Simulation summary

1. P at the (20-21)[1-210] symmetric tilt grain boundary of hcp Ru, 0.72 nm² per solute atom: r2SCAN meta-GGA (remark: not checked against measurements; the host has moments that may be an artifact) segregation energy to the free surface, referenced to a substitutional solute in bulk Ru, without solute migration to another surface site after cleavage (negative favours segregation) -2.56 eV